DFT results

1:2 ordered perovskite barium calcium tantalate, free carriers (electrons)
functional: r²SCAN+SOC
Seebeck coefficient at 300 K (doping 1e+18 per cm³): -476 μV/K
Seebeck coefficient at 300 K (doping 1e+19 per cm³): -284 μV/K
Seebeck coefficient at 300 K (doping 1e+20 per cm³): -142 μV/K
Seebeck coefficient at 300 K (doping 1e+21 per cm³): -79 μV/K

tetragonal Bi2HfMgPd2 (space group #122), valence-band holes
functional: r²SCAN+SOC
remark: The undoped crystal's own electrons and holes change the coefficient by 10 μV/K or more up to 10¹⁹ per cm³ at 300 K, up to 10²⁰ at 600 K and up to 10²⁰ at 900 K, and the second set's often at heavier doping and lower temperature too. Those values hang on the overlap, and on giving electrons and holes the same relaxation time. HSE06 gives these bands no gap
highest power factor over relaxation time (300 K): 4.6 ×10¹⁰ W/(m K² s)
highest power factor over relaxation time (600 K): 16 ×10¹⁰ W/(m K² s)
highest power factor over relaxation time (900 K): 34 ×10¹⁰ W/(m K² s)

tetragonal Cu6NbS8Ta (space group #115), temp. 300 K
functional: r2SCAN meta-GGA
median free path (heat carriers): 50 nm
median speed (heat carriers): 2.1 km/s
median lifetime (heat carriers): 20 ps

cubic AgCr4S8Zn (space group #216)
functional: r2SCAN meta-GGA
rms displacement along one axis at 0 K (Ag): 0.043 Å
rms displacement along one axis at 0 K (Zn): 0.046 Å
rms displacement along one axis at 0 K (Cr): 0.044 Å
rms displacement along one axis at 0 K (S): 0.049 Å